Formula & Symmetry & Case & Method & Remark & top zone-centre optical mode [1/cm] \\
\hline
Al1 Au1 Hg2 S4 & I-42m, No. 121 & - & PBEsol & without LO-TO splitting & 406 \\
Al3 Co1 Ta2 & R-3m, No. 166 & +1% uniaxial strain along [11-20] & r2SCAN & without LO-TO splitting & 549 \\